Simulation summary

According to r²SCAN, CoMnO$_3$(OH) (space group No. 4) has a ΔH$_f$ of -1.54 eV per atom.
At the GGA-PBE level, TbCoO$_3$ (space group No. 62) shows a modulus of elasticity in shear of 91.3 GPa and a Young's modulus E of 237 GPa.
At the GGA-PBE level, Y$_2$Ni$_{17}$ (space group No. 166) shows a K$_0$ of 160 GPa.
At the PBE with ACBN0's U's level, antifluorite Li2Se (space group Fm-3m) shows a site-averaged ACBN0 Hubbard correction U for the p manifold of the anion with the highest electronegativity of 5.8 eV.
According to r2SCAN+rVV10, Ba$_3$MnSe$_5$ (space group No. 140) has a ΔH$_f$ of -1.76 eV per atom.
According to r²SCAN, Cs(BF4)F2 (space group I-4m2) has a magnetic moment of 0.00 μB per atom.
According to the learned potential PET-MAD, at its own relaxed structure and not DFT's, Li$_5$Ca$_5$Rh$_6$B$_2$ (space group No. 187) has a MLIP-relaxed volume of 18.72 Å³ per atom, a formation energy from a machine learning potential at its own optimized geometries of -0.361 eV per atom and a ML-potential decomposition energy (negative if stable, all structures relaxed with the same potential) of 23 meV per atom.
At the r²SCAN level, Li2BeO2 (space group P3221) shows a magnetic moment of 0.00 μB per atom.
At the r2SCAN+rVV10 level, Ca(HSO4)2·H2O (space group P2/c) shows a theoretical min. direct gap of 6.58 eV.
According to r2SCAN+rVV10, K$_3$Sc$_3$Zr$_2$O$_{10}$ (space group No. 8) has a ΔH$_f$ of -3.32 eV per atom.
According to r²SCAN, Er3Ni2Al2Si2 (space group Amm2) has a volume of 18.8 Å³ per atom.
At the r²SCAN level, Sr$_2$Pd$_3$Hg (space group No. 166) shows a K$_0$ of 79 GPa.